Simulation summary

1. ScAlN$_{2}$(11$\bar{2}$0) (P3m1), 8.3 Å film: HSE06 computed bandgap 3.09 eV
2. Ga5AlAs6 (R3), neutral As vacancy (site 4 of 4), 48-atom cell, from the pure elements: PET-OMat-S (machine-learned potential) defect formation energy 2.93 eV
3. HfTa$_{2}$C$_{3}$(001) (I4/mmm), 20.2 Å film: PBE electronic density of states near the Fermi level (within about 0.2 eV) 0.312 states/eV per atom
4. Pb2CdS2Se (P-3m1), neutral Pb interstitial, 24-atom cell, from the pure elements: AM05 (remark: doubtful: it includes the strain energy of another functional's geometry) defect formation energy 3.35 eV
5. griceite (lithium fluoride): r2SCAN computed largest eigenvalue gap in the neighborhood of the Fermi level 9.790 eV, computed ε(lowest unoccupied) − ε(highest occupied) 9.790 eV [measured: band gap = 14.2 eV (single crystal, direct)]
6. Sc$_{3}$AlIn$_{2}$N$_{6}$ (Cm): PBEsol ρ$_{calc}$ 5.841 g cm⁻³, average nearest-neighbor distance 2.159 Å, a 13.84 Å, unit-cell edge length b 3.171 Å, lattice parameter c 6.328 Å, conventional unit-cell parameter β 103.2 deg
7. CoAuSb$_{4}$(110) (P2/m), 6.3 Å film: PBE (remark: doubtful: it includes the strain energy of another functional's geometry) surface energy σ 0.56 J/m²
8. alpha-gallium(010), 11.5 Å film: PET-MAD-S 1.6 (machine-learned potential) surface energy σ 1.03 J/m² [measured: Ga (Cmce): mean surface energy = 0.77 J/m² (293 K)]
9. CaC2-II (C2/c): GLLB-SC computed minimum direct band gap 4.735 eV
10. InGaAlSbAs$_{2}$ (C2): PBEsol mean bond length at the Sb site for 4-fold coordination 2.672 Å, mean bond length at the As site for 4-fold coordination 2.539 Å
11. HfC (hafnium carbide), (001) film, about 9 Å thick, with Zr for the outermost Hf: PBE average nearest-neighbor distance 2.288 Å, distance between the outermost atomic planes 6.983 Å, d$_{NN}$ between a substituted site and the rest of the film 2.260 Å
12. NbWGe$_{2}$Si$_{2}$ (C2/m): rVV10 computed bandgap 0.00 eV